Bi2Ge2Se5 (space group P-3m1), orbitals: Bi Ge Se
functional: r²SCAN+rVV10
proportion of selenium p states at the top of the valence band of a free-standing single layer: 68 %
monolayer CBM Bi(s) fraction: 1 %
Bi p-orbital character of the CBM in the freestanding monolayer: 24 %
monolayer CBM Ge(s) fraction: 0.00 %
Ge p-orbital character of the CBM in the freestanding monolayer: 49 %
monolayer CBM Se(s) fraction: 21 %